{"formula": "SiC", "sg": "P63mc", "case": "B on Si's site at the Si core of the basal 90° Shockley partial, 4H polytype, Burgers vector 1/3⟨1-100⟩, line along ⟨11-20⟩, glide plane (0001), core structure: glide set, with the double-period reconstruction, one defect per 12.3 Å of line", "xc": "r²SCAN", "nearest-neighbour distance of B in the bulk, charge state -1 [angstrom]": 1.76, "Löwdin charge of B in the bulk, charge state -1 [e]": 0.10}
{"formula": "the third transition state in the aqueous cleavage of the Si-N bond of Si(NH2)2F-NHSiH3 (a cluster model of silicon nitride) by H2SO4", "case": "3 further explicit waters, etchant at 1 mol/L, its parts already together, associative path; at this point: H transfer", "xc": "ωB97M-V/SMD//B3LYP-D4", "Wiberg bond order (WBO) of the silicon–nitrogen bond to the leaving group": 0.87, "IAO partial charge of the central Si [e]": 1.86, "IAO charge q(N) of the leaving atom [e]": -1.17}
{"formula": "bond-switch-generated a-SiO2 of normal density", "case": "one Ne atom, single-cell bottleneck in a ring containing 8 silicon and 8 oxygen atoms, center-to-nearest-atom distance 2.15 Å in the pristine glass, closest approach 2.43 Å between Ne and O", "xc": "rev-vdW-DF2 on r2SCAN+rVV10 geometries", "remark": "the same calculation in r2SCAN+rVV10 missed its lab check on average over such films; the glass is a bond-switching model", "energy barrier for permeation from the gas phase to the highest saddle point on the most favourable path through the glass [eV]": 0.52, "migration barrier from the lowest-energy site to the highest saddle point on the most favorable path through the glass [eV]": 0.63}
{"formula": "a Si vacancy with added 4 H near the interface of SiO2 on the polar faces of 4H-SiC", "case": "3.2 Å into the 4H-SiC from interface 1, the Si face, (0001), of 4H-SiC against SiO2", "xc": "HISS", "remark": "one site in one model; the defect moves or rebonds away from this site; not checked against measurements", "energy of the passivation reaction with atoms taken from or returned to H2 molecules, for a Fermi level in the middle of the 4H-SiC band gap (negative when exothermic) [eV]": -7.11}
{"formula": "interstitial O in amorphous In-Ga-Zn oxide (In:Ga:Zn = 1:3:2)", "case": "at a site where it rests at charge 0 as a peroxide ion, with O bonded to Ga at 1.87 Å, Zn at 2.05 Å, and O bonded to Zn at 2.07 Å, In at 2.14 Å", "xc": "HSE06 (relaxed in HSE06)", "remark": "a learned potential made the glass; not checked against measurements, and a related check on crystals missed; the RPA puts such levels lower in energy; one site in one model", "(0/2-) thermodynamic transition level below the conduction band edge [eV]": 1.21}
{"formula": "InGaZnO4 (amorphous, low density, 5.53 g/cm³)", "case": "O atom (bonded to 1 In and 2 Ga; 3.33 Å from the defect) at an O vacancy holding one H (charge -1; as H on metal; the missing O was bonded to 2 In and 1 Zn; nearest metals Zn at 1.7 Å, In at 1.7 Å, In at 2.3 Å, Zn at 3.2 Å and In at 3.3 Å)", "xc": "r²SCAN", "remark": "such values missed their lab check; a learned potential made the glass; metals trap two of the electrons, and in HSE06 such forms are almost never as stable as charge +1", "electric quadrupole coupling constant C_Q of the O-17 nucleus [MHz]": 5.53, "EFG asymmetry parameter η": 0.43}
{"formula": "an adlayer of atomic Al on Al/Sc-terminated Al3Sc(111)", "case": "1.16 nm² cell", "xc": "r2SCAN+rVV10//rev-vdW-DF2", "remark": "not checked against measurements; lies above a mixture of thinner and denser layers in rev-vdW-DF2", "adsorbate formation energy averaged over the layer, 3.4 nm⁻², taking Al(s) as the zero of energy for Al [eV]": 0.22, "adsorbate formation energy averaged over the layer, 5.2 nm⁻², taking Al(s) as the zero of energy for Al [eV]": 0.13, "adsorbate formation energy averaged over the layer, 6.9 nm⁻², taking Al(s) as the zero of energy for Al [eV]": 0.07, "adsorbate formation energy averaged over the layer, 8.6 nm⁻², taking Al(s) as the zero of energy for Al [eV]": 0.01, "adsorbate formation energy averaged over the layer, 10.3 nm⁻², taking Al(s) as the zero of energy for Al [eV]": 0.01, "adsorbate formation energy averaged over the layer, 12.1 nm⁻², taking Al(s) as the zero of energy for Al [eV]": 0.00}
{"formula": "corundum (alumina)", "case": "Va_Al–H_i complex, charge -2, atom: O with 1 H at 0.99 Å and 3 Al at 1.87 to 1.99 Å, 1.0 Å from the defect", "xc": "HSE06 ΔSCF on r2SCAN geometries", "remark": "such values missed their lab check", "O 1s core-level shift relative to the perfect crystal [eV]": 0.82}
{"formula": "amorphous indium gallium zinc oxide with an atomic ratio of In:Ga:Zn = 2:1:2", "case": "O atom (bonded to 1 In and 3 Zn; 3.07 Å from the defect) at an O vacancy holding one H (charge -1; as H on metal; the missing O was bonded to 1 In, 1 Ga and 2 Zn; nearest metals Ga at 1.5 Å, In at 1.9 Å, Zn at 2.2 Å, In at 3.0 Å and In at 3.6 Å)", "xc": "HSE06 on r2SCAN geometries", "remark": "such values missed their lab check; a learned potential made the glass; metals trap two of the electrons, and in HSE06 such forms are almost never as stable as charge +1", "electric quadrupole coupling constant C_Q of the O-17 nucleus [MHz]": -1.66}
{"formula": "amorphous indium gallium zinc oxide with an atomic ratio of In:Ga:Zn = 1:3:6", "case": "In atom (bonded to 6 O; 3.67 Å from the defect) at interstitial H (charge -1; as H on metal; nearest metals Zn at 1.7 Å, Zn at 1.7 Å, Zn at 2.9 Å, Ga at 3.0 Å and Zn at 3.3 Å)", "xc": "r²SCAN", "remark": "not checked against measurements; a learned potential made the glass; usually not the lowest form at this charge; includes a lasting rearrangement of the glass; without the cell's charged background, about 0.2 eV higher per unit of positive charge; with the core hole its sign may differ", "In 1s binding energy shift without final-state effects, relative to the In average in the defect-free film [eV]": -0.15, "In 1s binding energy shift without final-state effects, relative to the same atom in the absence of the defect [eV]": 0.01}
{"formula": "beta-silicon nitride", "case": "Ge_Si–H_i complex, most stable geometry for each charge state", "xc": "HSE06", "remark": "not checked against measurements", "lowest diagonal component of the elastic dipole tensor in its principal axes, for charge state +1 and a Fermi level at the valence band edge (positive if it swells the crystal) [eV]": 8.5, "middle eigenvalue of the elastic dipole tensor, charge state +1, EF at the valence band maximum (positive for lattice expansion) [eV]": 9.4, "P_max(q = +1, EF = E_VBM), largest eigenvalue of the elastic dipole tensor (positive = expansion) [eV]": 10.9}
{"formula": "baddeleyite (zirconia)", "case": "Li_i migration, path: the lowest for long-range travel within one plane, charge +1", "xc": "r²SCAN", "remark": "a rival form or path lies close; not checked against measurements", "activation energy for migration under hydrostatic strain, volume change -1.5% [eV]": 1.131, "activation energy for migration under hydrostatic strain, volume change +1.5% [eV]": 1.080, "migration energy at +2% biaxial strain in the (001) plane [eV]": 1.040, "diffusion barrier under uniaxial [100] loading, strain -1% [eV]": 1.080, "diffusion barrier under uniaxial [100] loading, strain +1% [eV]": 1.137}
{"formula": "second intermediate for Si-N bond breaking in wet etching of silicon nitride by aqueous OH⁻ (cluster model Si(NH2)3-NHSi(NH2)3)", "case": "3 further explicit waters, etchant at 1 mol/L, associative path; at this point: adduct", "xc": "ωB97M-V/SMD//B3LYP-D4", "Wiberg bond order (WBO) of the silicon–nitrogen bond to the leaving group": 0.71, "IAO partial charge of the central Si [e]": 1.72, "IAO charge q(N) of the leaving atom [e]": -1.19, "new-bond Si–O Wiberg index": 0.60}
{"formula": "h-BN", "sg": "P63/mmc", "case": "interstitial Pt", "xc": "r2SCAN+rVV10 with HSE06 band edges", "remark": "a lower state may be missing; such peaks were too low in GaN", "PL peak position for radiative hole capture by the -2 charge state [eV]": 3.02}
{"formula": "bond scission in a free CoCl2(AsH3) molecule to form CoCl2 and AsH3", "xc": "r2SCAN-D4//ωB97X-D3(BJ)", "remark": "not checked against measurements", "ΔE_diss(0 K) [eV]": 0.59}
{"formula": "Be-alloyed rock-salt MgO containing 4 Be in place of Mg per 16 formula units", "case": "one stress-free quasi-random supercell, space group: P1, pseudocubic axes: a ≤ b ≤ c, single domain, temperature: 0 K, strain: fixed", "xc": "r2SCAN+rVV10 with PBEsol's Born charges and ε∞", "remark": "this method missed its lab check; r2SCAN+rVV10 misses the rise in permittivity seen in real (Be,Mg)O films", "mean static relative permittivity": 9.60, "εs along a": 9.22, "static dielectric tensor component εbb": 9.64, "static εr along c": 9.95}